Simulation summary

Task: estimate the r²SCAN, averaged at 300 K, over all directions result for the zinc beryllium sulfide ZnBeS$_{2}$ (No. 29).
Answer: mean hole mass 1.07 mₑ

Q: What does r²SCAN, without spin-orbit coupling, averaged at 300 K, over all directions give for BaSr$_{2}$As$_{2}$S$_{6}$ (No. 9)?
A: The mean hole mass is 3.07 mₑ.

Task: estimate the r²SCAN+rVV10, averaged at 300 K result for CaAs2O6 (P-31m).
Answer: mean hole mass 5.65 mₑ

Task: estimate the r²SCAN, without spin-orbit coupling, averaged at 300 K, over all directions result for Al4Ge3O12 (P21212).
Answer: mean hole mass 2.89 mₑ